DFT results

Compound  Space group  System  Method  Remark  Result  lab value
beryllium telluride (BeTe)  F$\bar{4}$3m  -2% uniaxial strain along [111]  DFT-PBEsol  -  directionally averaged hole effective mass (harmonic mean) 0.279 mₑ; VRH shear modulus G 41.98 GPa; modulus of elasticity (Hill average) 103.4 GPa; strain energy 3.547 meV/atom; uniaxial stress σ (positive in tension) -2.449 GPa  -
marcasite-type RuP2  Pnnm  -  DFT-PBE  doubtful  directionally averaged hole effective mass (harmonic mean) 0.252 mₑ  -
AlScIn2N4  R-3m  -  DFT (LDA)  -  directionally averaged hole effective mass (harmonic mean) 0.581 mₑ  -
wurtzite ZnO  P63mc  -  DFT-PBE  -  directionally averaged hole effective mass (harmonic mean) 0.404 mₑ  hole mass 0.59 m_e (overall value)